MgHf2Ag (P4mm, tetragonal) by r²SCAN => permittivity at 633 nm (ε1) -2.0, permittivity at 633 nm (ε2) 25
NdNiSn (Pnma, orthorhombic) by r²SCAN => permittivity at 633 nm (ε1) 2.6, permittivity at 633 nm (ε2) 15
BaRh (Cmcm, orthorhombic) by r²SCAN => permittivity at 633 nm (ε1) 6.7, permittivity at 633 nm (ε2) 18
PdTi4S8 (C2/m, monoclinic) by r²SCAN => permittivity at 633 nm (ε1) 4.2, permittivity at 633 nm (ε2) 12
BaGaBi2 (C2/c) by r²SCAN+rVV10 => permittivity at 633 nm (ε1) 8.7, permittivity at 633 nm (ε2) 22
VW3Cr2 (P4/mmm) by r²SCAN => permittivity at 633 nm (ε1) 5.9, permittivity at 633 nm (ε2) 28
LuPdGa (Pnma, orthorhombic) by r²SCAN => permittivity at 633 nm (ε1) -6.5, permittivity at 633 nm (ε2) 16
Ba2Pd6AsP (R-3m, rhombohedral) by r²SCAN => permittivity at 633 nm (ε1) 3.0, permittivity at 633 nm (ε2) 15
Ca2Rh3AuSn4 (P-4m2, tetragonal) by r²SCAN => permittivity at 633 nm (ε1) -5.9, permittivity at 633 nm (ε2) 9.8
Ca2PtGaO6 (P21/c) by r²SCAN => permittivity at 633 nm (ε1) 4.4, permittivity at 633 nm (ε2) 0.70
La2IrAg (Pnma) by r²SCAN => permittivity at 633 nm (ε1) 1.2, permittivity at 633 nm (ε2) 17
ZnSc4N3 (P63/mmc, hexagonal) by r²SCAN => permittivity at 633 nm (ε1) -0.24, permittivity at 633 nm (ε2) 3.5
Ca2Pd3Ge2 (Pmma) by r²SCAN => permittivity at 633 nm (ε1) -8.5, permittivity at 633 nm (ε2) 15
YRh2Ga2 (I4/mmm, tetragonal) by r²SCAN => permittivity at 633 nm (ε1) -1.5, permittivity at 633 nm (ε2) 18
Ca4Ga2Sn5 (P2/m) by r²SCAN => permittivity at 633 nm (ε1) -13, permittivity at 633 nm (ε2) 19
Er5Si3 (P63/mcm, hexagonal) by r²SCAN => permittivity at 633 nm (ε1) 3.6, permittivity at 633 nm (ε2) 19
Zr4RhZn (I422) by r²SCAN => permittivity at 633 nm (ε1) -6.7, permittivity at 633 nm (ε2) 19
NaLuPd6O8 (Pm-3, cubic) by r²SCAN => permittivity at 633 nm (ε1) 1.0, permittivity at 633 nm (ε2) 14
CaPtZn2Si (Imm2, orthorhombic) by r²SCAN => permittivity at 633 nm (ε1) -11, permittivity at 633 nm (ε2) 12
YNi4Sb2 (P42/mnm, tetragonal) by r²SCAN => permittivity at 633 nm (ε1) -1.2, permittivity at 633 nm (ε2) 16
CaAuZn (Pnma, orthorhombic) by r²SCAN => permittivity at 633 nm (ε1) -3.1, permittivity at 633 nm (ε2) 14
Cu5Ga (C2/m) by r²SCAN => permittivity at 633 nm (ε1) -13, permittivity at 633 nm (ε2) 3.9
TiPtBi (R-3m, rhombohedral) by r²SCAN+rVV10 => permittivity at 633 nm (ε1) 15, permittivity at 633 nm (ε2) 24
Hf4Bi2SbP (P-3m1, trigonal) by r²SCAN => permittivity at 633 nm (ε1) 3.4, permittivity at 633 nm (ε2) 15
cubic Laves phase LaNi2 by r²SCAN => permittivity at 633 nm (ε1) 5.3, permittivity at 633 nm (ε2) 25
Co4InGe6 (I-42m, tetragonal) by r²SCAN => permittivity at 633 nm (ε1) 15, permittivity at 633 nm (ε2) 17
ScCoSi2 (Pnma, orthorhombic) by r²SCAN => permittivity at 633 nm (ε1) 13, permittivity at 633 nm (ε2) 28
CaYAg6 (Pm-3, cubic) by r²SCAN => permittivity at 633 nm (ε1) -5.0, permittivity at 633 nm (ε2) 29
Pd9Au2Bi4 (P-3m1) by r²SCAN => permittivity at 633 nm (ε1) -1.4, permittivity at 633 nm (ε2) 20
Sc3PdAl12 (P4/mmm, tetragonal) by r²SCAN => permittivity at 633 nm (ε1) -3.9, permittivity at 633 nm (ε2) 33
Sc3As2Te (P63/mmc) by r²SCAN => permittivity at 633 nm (ε1) 6.9, permittivity at 633 nm (ε2) 8.0
Ca2Pt4SnSb3 (P-4m2, tetragonal) by r²SCAN => permittivity at 633 nm (ε1) -3.8, permittivity at 633 nm (ε2) 11